Crystal  System  Functional  Remark  Result
InGaZnO$_4$ quenched into the amorphous state at 3 K ps⁻¹  O atom (bonded to 3 In at 2.09 to 2.12 Å), quenched structure 5, no defects  LAK on r2SCAN geometries  such values missed their lab check; a learned potential made the glass  ¹⁷O C_Q 4.11 MHz
amorphous In-Ga-Zn oxide (In:Ga:Zn = 5:1:3)  O atom (bonded to 3 In and 1 Zn at 1.93 to 2.26 Å), defect-free, quenched sample 4  r²SCAN  such values missed their lab check; a learned potential made the glass  ¹⁷O C_Q 2.46 MHz; asymmetry parameter of the nuclear quadrupole interaction 0.07
amorphous InGaZnO_x (In/Ga/Zn molar ratio 1/2/1)  O atom (bonded to 3 Ga; 2.45 Å from the defect) at interstitial H (charge +1; as a hydroxyl; nearest metals Ga at 2.5 Å, In at 2.7 Å, Zn at 2.7 Å, In at 2.9 Å and Ga at 2.9 Å)  LAK on r2SCAN geometries  such values missed their lab check; a learned potential made the glass  ¹⁷O C_Q 4.80 MHz
amorphous In-Ga-Zn oxide (In:Ga:Zn = 2:1:1)  O atom (bonded to 2 In and 1 Ga at 1.80 to 2.15 Å) (the higher in coupling of 2 such), defect-free, quenched sample 3  HSE06 on r2SCAN geometries  such values missed their lab check; a learned potential made the glass  ¹⁷O C_Q 5.88 MHz
a-GaZnO (Ga:Zn = 5:1)  O atom (bonded to 3 Ga at 1.85 to 1.99 Å) (the higher in coupling of 2 such), quenched structure 1, no defects  LAK on r2SCAN geometries  such values missed their lab check; a learned potential made the glass  ¹⁷O C_Q 5.52 MHz
a-InGaO (In:Ga = 3:1)  O atom (bonded to 4 In at 2.18 to 2.59 Å), quenched structure 3, no defects  LAK on r2SCAN geometries  such values missed their lab check; a learned potential made the glass; the sign means little, as η is near 1  ¹⁷O C_Q -1.93 MHz
amorphous InGaZnO_x (In/Ga/Zn molar ratio 2/2/1)  O atom (bonded to 2 Ga and 1 Zn; 2.23 Å from the defect) at interstitial H (charge -1; as H on metal; nearest metals Zn at 1.8 Å, In at 1.8 Å, Ga at 2.5 Å, Ga at 3.1 Å and In at 3.2 Å)  r²SCAN  such values missed their lab check; a learned potential made the glass; usually not the lowest form at this charge  ¹⁷O C_Q 5.61 MHz; asymmetry parameter of the nuclear quadrupole interaction 0.80
a-GaZnO (Ga:Zn = 1:1)  O atom (bonded to 1 Ga and 2 Zn; 3.07 Å from the defect) at an O vacancy holding one H (charge +1; as H on metal; the missing O was bonded to 2 Ga and 2 Zn; nearest metals Ga at 1.8 Å, Zn at 2.0 Å, Ga at 2.5 Å, Zn at 2.7 Å and Zn at 2.9 Å)  r²SCAN  such values missed their lab check; a learned potential made the glass  ¹⁷O C_Q -4.13 MHz; asymmetry parameter of the nuclear quadrupole interaction 0.74
a-InZnO (In:Zn = 1:3)  O atom (bonded to 4 Zn; 2.65 Å from the defect) at an O vacancy holding one H (charge -1; as H on metal; the missing O was bonded to 1 In and 3 Zn; nearest metals Zn at 1.5 Å, Zn at 1.7 Å, Zn at 1.8 Å, Zn at 2.6 Å and Zn at 2.9 Å)  HSE06 on r2SCAN geometries  such values missed their lab check; a learned potential made the glass; metals trap two of the electrons, and in HSE06 such forms are almost never as stable as charge +1  ¹⁷O C_Q 4.15 MHz
amorphous InGaZnO_x (In/Ga/Zn molar ratio 1/3/2)  O atom (bonded to 2 In and 1 Zn at 1.92 to 2.06 Å), quenched structure 4, no defects  LAK on r2SCAN geometries  such values missed their lab check; a learned potential made the glass  ¹⁷O C_Q 5.77 MHz
amorphous In-Ga-Zn oxide (In:Ga:Zn = 3:1:2)  O atom (bonded to 3 In and 1 Zn; 3.26 Å from the defect) at interstitial H (charge +1; as a hydroxyl; nearest metals Ga at 2.4 Å, In at 2.6 Å, In at 2.6 Å, Zn at 2.7 Å and In at 2.8 Å)  HSE06 on r2SCAN geometries  such values missed their lab check; a learned potential made the glass  ¹⁷O C_Q 3.33 MHz
amorphous In-Ga-Zn oxide (In:Ga:Zn = 4:2:3)  O atom (bonded to 2 In and 1 Zn at 1.95 to 2.12 Å), defect-free, quenched sample 3  r2SCAN with semicore states  such values missed their lab check; a learned potential made the glass  ¹⁷O C_Q 6.05 MHz
amorphous In-Ga-Zn oxide (In:Ga:Zn = 2:1:2)  O atom (bonded to 1 In, 1 Ga and 2 Zn; 3.23 Å from the defect) at interstitial H (charge -1; as a hydroxyl; nearest metals Zn at 2.4 Å, Ga at 2.5 Å, Ga at 2.6 Å, In at 2.8 Å and Ga at 2.8 Å)  HSE06 on r2SCAN geometries  such values missed their lab check; a learned potential made the glass; the structure isn't a minimum in HSE06; it may ionize in a larger cell; metals trap two of the electrons, and in HSE06 such forms are almost never as stable as charge +1; includes a lasting rearrangement of the glass  ¹⁷O C_Q 4.57 MHz
amorphous InGaZnO_x (In/Ga/Zn molar ratio 1/1/2)  O atom (bonded to 1 In and 2 Zn; to 1 In and 3 Zn without the defect; 3.20 Å from the defect) at interstitial H (charge -1; as a hydroxyl; nearest metals Zn at 2.4 Å, Zn at 2.5 Å, Zn at 2.6 Å, In at 2.8 Å and Zn at 3.1 Å)  HSE06 on r2SCAN geometries  such values missed their lab check; a learned potential made the glass; it may ionize in a larger cell; metals trap two of the electrons, and in HSE06 such forms are almost never as stable as charge +1  ¹⁷O C_Q 4.59 MHz
amorphous InGaZnO_x (In/Ga/Zn molar ratio 1/1/4)  O atom (bonded to 2 In and 1 Zn; 3.79 Å from the defect) at interstitial H (charge -1; as a hydroxyl; nearest metals Zn at 2.5 Å, Zn at 2.6 Å, In at 2.7 Å, In at 2.8 Å and Zn at 2.9 Å)  LAK on r2SCAN geometries  such values missed their lab check; a learned potential made the glass; it may ionize in a larger cell; metals trap two of the electrons, and in HSE06 such forms are almost never as stable as charge +1  ¹⁷O C_Q 4.66 MHz
a-InGaO (In:Ga = 1:1)  O atom (bonded to 1 In and 3 Ga at 1.89 to 2.18 Å), quenched structure 3, no defects  r²SCAN  such values missed their lab check; a learned potential made the glass; the sign means little, as η is near 1  ¹⁷O C_Q -2.74 MHz; asymmetry parameter of the nuclear quadrupole interaction 0.97